YCuAuGa2 (P4/nmm)
functional: DFT (r2SCAN)
D(EF) with spin-orbit interaction: 0.43 per eV per atom

Hf2CBrCl (P3m1)
functional: r²SCAN+rVV10
D(EF) with spin-orbit interaction: 0.20 per eV per atom

Ba8RhPtAg2 (P2/m)
functional: DFT (r2SCAN)
D(EF) with spin-orbit interaction: 0.48 per eV per atom

CeAg2SnBr8 (P2/m)
functional: r²SCAN+rVV10
D(EF) with spin-orbit interaction: 0.66 per eV per atom